C-type lanthanum(III) oxide(111) slab, terminated by 3 O over 3 O and 3 O by r2SCAN => shift of the outer O atoms toward the vacuum, relative to the slab midplane -0.16 Å
rhombohedral RhScSr3O6 [R-3c], neutral O vacancy, under oxygen-rich conditions by r2SCAN => defect formation enthalpy ΔHf 4.67 eV